Calculated properties

According to optPBE-vdW, TaCo8 (I4/mmm) (spins ferromagnetic) (remark: doubtful: it includes the strain energy of another functional's geometry) has an enthalpy of formation of -0.02 eV per atom.
At the optB86b-vdW level, Ni5Ti (C2/m, no. 12) shows a density of states within about 0.2 eV of the Fermi energy of 1.035 states/eV per atom.
According to GLLB-SC, Mo3WO12 (Cm) (+3% biaxial strain in the (001) plane) has a theoretical energy gap of 3.78 eV.
According to HSE06 hybrid DFT, Ba3CdO4 (Cmmm, no. 65) has an enthalpy of formation of -2.09 eV per atom.
According to SevenNet-0 (machine-learned potential), MgRu4Ti3 (R-3m, no. 166) (constrained to the MgTi3Fe4 lattice) has a bulk modulus B of 320 GPa.
At the DFT (PBEsol) level, tetragonal O3SrTi (under biaxial strain of -2% in the (001) plane) shows an out-of-plane strain ε⊥ for the (001) orientation of 1.510 %.
At the DFT (PBEsol) level, NOZr4 (P-42_1m, no. 113) shows a density of states within about 0.4 eV of the Fermi energy of 0.487 states/eV per atom and an energy difference ΔE with respect to the I41md ordered configuration of 1.831 meV atom⁻¹.
According to SevenNet-l3i5 (machine-learned potential), MoNb2NiTi2 (P4mm, no. 99) (under biaxial strain of +1.5% in the (110) plane) has an E_strained − E_unstrained of 2.649 meV atom⁻¹ and an avg. in-plane stress (+ = tension) of 1.698 GPa.
According to mBEEF, GdH3 (P6_3/mmc, no. 194) has a density of states within about 0.2 eV of the Fermi energy of 0.018 states/eV per atom and a maximum site-projected spin moment of 6.847 Bohr magnetons.
According to r2SCAN meta-GGA, BaO3Sr3 (Imm2, no. 44) (under biaxial strain of +0.5% in the (001) plane) has an electron band mass of 0.33 m_0.
According to r2SCAN meta-GGA, In4S2Se3 (C2/m, no. 12) has an enthalpy of formation of -0.63 eV per atom.
According to SevenNet-0 (machine-learned potential), SSn5Te4 (R-3m, no. 166) has an average volume per atom of 31.2 Å3/atom.
According to PET-OMat-S (machine-learned potential), CoNi6W (Fmmm, no. 69) has an average volume per atom of 11.3 Å3/atom.
According to r2SCAN+D3(BJ), C9H3I2NO2S (C2/c, no. 15) has an enthalpy of formation of -0.06 eV per atom.
According to EAM (force field), TiMoNiCo5 (Pmm2) has a minimum optical phonon frequency ω_min at the Γ point (imaginary modes negative) of 125.5 cm-1.
At the DFT (PBEsol) level, AtLu3O4 (P4/mmm, no. 123) shows an enthalpy of formation of -3.12 eV per atom.
According to vdW-DF3-opt2, Ag2CuPS4 (Fmm2, no. 42) (remark: doubtful: it includes the strain energy of another functional's geometry) has an energy difference ΔE with respect to the I-4 ordered configuration of 36.06 meV atom⁻¹.
According to BEEF-vdW, S2Sb9Se4 (P-1, no. 2) (remark: doubtful: it includes the strain energy of another functional's geometry) has an enthalpy of formation of -0.13 eV per atom.
According to DFT (PBEsol), GeNi9Pt2 (P4/mmm, no. 123) has a magnetic moment of 0.32 μ_B/atom.
At the r2SCAN meta-GGA level, CaTiMnP2 (I-4m2) (remark: doubtful: it relaxed to a cell whose proportions differ from the given one's by over 8%) shows an enthalpy of formation of -1.03 eV per atom.
At the PET-OMat-S (machine-learned potential) level, C4SiTaTi2 (P3m1, no. 156) shows a modulus of rigidity (Hill average) of 65.56 GPa, a modulus of elasticity (Hill average) of 175.0 GPa, a single-crystal elastic constant C11 of 277.0 GPa, a single-crystal elastic constant C12 of 124.7 GPa, a single-crystal elastic constant C13 of 141.1 GPa and a single-crystal elastic constant C33 of 225.4 GPa.
According to revTPSS, cubic O3SrV (sheared by +6.75% between the [110] and [001] axes) (remark: doubtful) has an E_strained − E_unstrained of 19.20 meV atom⁻¹ and a τ of 8.019 GPa.
According to DFT-LDA, AgNaO4PTl (I-4, no. 82) (constrained to the KNaTlPO4 lattice) has a theoretical energy gap of 2.18 eV.
At the HSE06 hybrid DFT level, Sn2BiSbSe5 (Cmc21) (remark: doubtful: the gap is so narrow that the bands may be crossed or inverted) shows a theoretical min. direct gap of 0.450 eV.